Computed values

| Crystal | System | Method | Remark | ⁷¹Ga quadrupole coupling constant (C_Q) [MHz] |
|---|---|---|---|---|
| a-InGaZnO4 (low density, 5.53 g/cc) | Ga atom (bonded to 4 O at 1.82 to 1.90 Å), quenched, defect-free, sample ID 6 | HSE06 on r2SCAN geometries | such values missed their lab check; a learned potential made the glass | 22.2 |